Calculated properties

With DFT-r2SCAN, we obtain for BaMgPtGa2 in #44 a mean Bader charge (Ba) of 1.23 e, a mean Bader charge (Mg) of 1.47 e, a mean Bader charge (Pt) of -1.77 e and a mean Bader charge (Ga) of -0.46 e.